Computed values

According to r2SCAN+rVV10, MoOCl4 on NH-terminated TiN(111), with 1 ML NH in the next-layer N sites (coverage 1.08 per nm², intact) (remark: an idealized termination) has a total Bader charge summed over the adsorbate atoms, net of nuclear charge of -0.85 e, an adsorption-induced work function change of 3.01 eV and an adsorbate magnetic moment, Hirshfeld spin analysis, magnitude of 0.98 Bohr magnetons.

According to r2SCAN+rVV10, a substrate-free film of 7 cation layers cut parallel to (10-10) from a wurtzite-type GaN crystal (P63mc) (bare) (remark: not checked against measurements) has a surface stress σ_s parallel to the 3.19 Å side of the cell (+ tensile, − compressive) of -2.10 N/m, a tension-positive surface stress at right angles to the cell's 3.19 Å side of -1.24 N/m and an unsigned shear surface stress along the cell's 3.19 Å side of 0.00 N/m.